Calculated properties

Q: What does ωB97X-D3(BJ) give for the gas-phase abstraction Co(EtCp)2 + H → Co(cyclo[C(CH2CH2)CHCHCHCH])(EtCp) + H2?
A: The C-H distance (reacting bond in the first reactant) is 1.10 Å, the C-H Mayer bond order (reacting bond in the first reactant) is 0.97, the Hirshfeld charge on the Co in the first reactant is 0.11 e and the Hirshfeld charge on the C at the reaction site in the first reactant is -0.12 e.

Q: What does ωB97X-D3(BJ) give for the reactant complex of the gas-phase abstraction Sc(Me-amd)3 + CH3 → Sc(CH3NC(CH2)NCH3)(Me-amd)2 + CH4 (doublet; Me-amd: N,N'-dimethylacetamidinate)?
A: The C-H distance (bond that the reaction breaks) is 1.10 Å, the C-H Mayer bond order (bond that the reaction breaks) is 0.94, the C-H distance (bond that the reaction forms) is 3.23 Å and the C-H Mayer bond order (bond that the reaction forms) is 0.00.

Q: What does ωB97X-D3(BJ) give for the product complex of the gas-phase abstraction Ru(EtCp)(dmpd) + F → Ru(cyclo[C(CHCH3)CHCHCHCH])(dmpd) + HF (doublet; dmpd: 2,4-dimethylpentadienyl)?
A: The C-H distance (bond that the reaction breaks) is 3.07 Å, the C-H Mayer bond order (bond that the reaction breaks) is 0.00, the F-H distance (bond that the reaction forms) is 0.95 Å and the F-H Mayer bond order (bond that the reaction forms) is 0.87.

Task: estimate the ωB97X-D3(BJ) result for the gas-phase oxidative-addition TS for RhH(PF₃)₃ + CH₄ → RhH₂(CH₃)(PF₃)₃ (on the singlet potential energy surface).
Answer: C-H distance (breaking bond) 1.61 Å, C-H Mayer bond order (breaking bond) 0.31, Rh-C distance (forming bond) 2.22 Å, Rh-C Mayer bond order (forming bond) 0.71, Rh-H distance (forming bond) 1.59 Å and Rh-H Mayer bond order (forming bond) 0.66

Q: What does ωB97X-D3(BJ) give for the transition state of the gas-phase oxidative addition Pt(PF3)3 + CH4 → PtH(CH3)(PF3)3 (singlet path)?
A: The C-H distance (breaking bond) is 1.71 Å, the C-H Mayer bond order (breaking bond) is 0.34, the Pt-C distance (forming bond) is 2.24 Å, the Pt-C Mayer bond order (forming bond) is 0.58, the Pt-H distance (forming bond) is 1.60 Å and the Pt-H Mayer bond order (forming bond) is 0.59.

Q: What does ωB97X-D3(BJ) give for the gas-phase reaction Ir(EtCp)(CO)2 + OH → Ir(cyclo[C(CHCH₃)CHCHCHCH])(CO)₂ + H₂O?
A: The C-H distance (reacting bond in the first reactant) is 1.10 Å, the C-H Mayer bond order (reacting bond in the first reactant) is 0.94, the Hirshfeld charge on the Ir in the first reactant is 0.04 e and the Hirshfeld charge on the C at the reaction site in the first reactant is -0.07 e.

Q: What does ωB97X-D3(BJ) give for the reactant complex of the gas-phase abstraction Pt(CH3)3Cp + F → Pt(CH2)(CH3)2Cp + HF (doublet spin state)?
A: The C-H distance (bond that the reaction breaks) is 1.10 Å, the C-H Mayer bond order (bond that the reaction breaks) is 0.95, the F-H distance (bond that the reaction forms) is 2.62 Å and the F-H Mayer bond order (bond that the reaction forms) is 0.00.

Task: estimate the ωB97X-D3(BJ) result for Co(tmeda)Cl₂ + CH₃ → Co(CH₃N(CH₂)CH₂CH₂N(CH₃)CH₃)Cl₂ + CH₄ in the gas phase (tmeda: tetramethylethylenediamine).
Answer: C-H distance (reacting bond in the first reactant) 1.10 Å, C-H Mayer bond order (reacting bond in the first reactant) 0.95, Hirshfeld charge on the Co in the first reactant 0.26 e and Hirshfeld charge on the C at the reaction site in the first reactant -0.06 e

Q: What does ωB97X-D3(BJ) give for the transition state of the gas-phase abstraction Co(tmeda)Cl2 + NH2 → Co(CH3N(CH2)CH2CH2N(CH3)CH3)Cl2 + NH3 (triplet path; tmeda: tetramethylethylenediamine)?
A: The C-H distance (breaking bond) is 1.28 Å, the C-H Mayer bond order (breaking bond) is 0.63, the N-H distance (forming bond) is 1.38 Å and the N-H Mayer bond order (forming bond) is 0.39.

Task: estimate the ωB97X-D3(BJ) result for the abstraction SiCl(CH₃)₃(g) + NH₂(g) → SiCl(CH₂)(CH₃)₂(g) + NH₃(g).
Answer: C-H distance (reacting bond in the first reactant) 1.10 Å, C-H Mayer bond order (reacting bond in the first reactant) 0.93 and Hirshfeld charge on the C at the reaction site in the first reactant -0.24 e

Q: What does ωB97X-D3(BJ) give for the gas-phase abstraction SiH(N(CH3)2)3 + CH3 → SiH(N(CH2)(CH3))(N(CH3)2)2 + CH4?
A: The C-H distance (reacting bond in the first reactant) is 1.10 Å, the C-H Mayer bond order (reacting bond in the first reactant) is 0.95 and the Hirshfeld charge on the C at the reaction site in the first reactant is -0.06 e.

Task: estimate the ωB97X-D3(BJ) result for the transition state of the gas-phase abstraction Rh(EtCp)(CO)2 + CH3 → Rh(cyclo[C(CHCH3)CHCHCHCH])(CO)2 + CH4 (along the doublet reaction coordinate).
Answer: C-H distance (breaking bond) 1.27 Å, C-H Mayer bond order (breaking bond) 0.56, C-H distance (forming bond) 1.43 Å and C-H Mayer bond order (forming bond) 0.48